Calculated properties

Within a mean-field microkinetic model on optB88-vdW//rev-vdW-DF2 (worse than guessing on published processes), thermal atomic layer deposition of Mo on Mo(110) from MoO₂Br₂ and HCOOH, with MoO₂Br₂ dosed first (doses: 10 Pa for 2 s then 100 Pa for 10 s, with 5 s purges) (remark: this model missed its lab check; saturation is unsure, as dense layers rebuild the surface; no growth of Mo, with solid MoO2 favoured; that may be false, as this functional puts deposition too far uphill) is found to have a net Mo gain per ALD cycle at a substrate temperature of 200 °C of 0.00 atoms/nm², a net Mo gain per ALD cycle at a substrate temperature of 300 °C of 0.00 atoms/nm² and a net Mo gain per ALD cycle at a substrate temperature of 400 °C of 0.00 atoms/nm². thermal ALD of MoSi₂ on the Si-terminated (112) face of MoSi₂ in its tetragonal structure (MoOCl₄ pulse then Si₃H₈ pulse) (doses: 10 Pa for 2 s then 100 Pa for 10 s, with 5 s purges) was studied in a mean-field microkinetic model on r2SCAN+rVV10//rev-vdW-DF2 (worse than guessing on published processes) (remark: this model missed its lab check; some by-products' volatility is assumed; saturation is unsure, as dense layers rebuild the surface; no growth of MoSi2, with solid SiO2 favoured; that may be false, as this functional puts deposition too far uphill), where its net Mo gain per ALD cycle at a substrate temperature of 100 °C equals 0.00 atoms/nm², its net Si gain per ALD cycle at a substrate temperature of 100 °C equals 0.00 atoms/nm², its net Mo gain per ALD cycle at a substrate temperature of 200 °C equals 0.00 atoms/nm², its net Si gain per ALD cycle at a substrate temperature of 200 °C equals 0.00 atoms/nm², its net Mo gain per ALD cycle at a substrate temperature of 300 °C equals 0.00 atoms/nm² and its net Si gain per ALD cycle at a substrate temperature of 300 °C equals 0.00 atoms/nm². thermal ALD of Mo₃Si on Si-terminated Mo₃Si(110) using MoO₂Br₂ and then SiH₂I₂ (doses: 10 Pa for 2 s then 100 Pa for 10 s, with 5 s purges) was studied in a mean-field microkinetic model on rev-vdW-DF2 (worse than guessing on published processes) (remark: this model missed its lab check; some by-products' volatility is assumed; saturation is unsure, as dense layers rebuild the surface; no growth of Mo3Si, with solid SiO2 favoured; that may be false, as this functional puts deposition too far uphill), where its net Mo gain per ALD cycle at a substrate temperature of 200 °C equals 0.00 atoms/nm², its net Si gain per ALD cycle at a substrate temperature of 200 °C equals 0.00 atoms/nm², its net Mo gain per ALD cycle at a substrate temperature of 300 °C equals 0.00 atoms/nm², its net Si gain per ALD cycle at a substrate temperature of 300 °C equals 0.00 atoms/nm², its net Mo gain per ALD cycle at a substrate temperature of 400 °C equals 0.00 atoms/nm² and its net Si gain per ALD cycle at a substrate temperature of 400 °C equals 0.00 atoms/nm².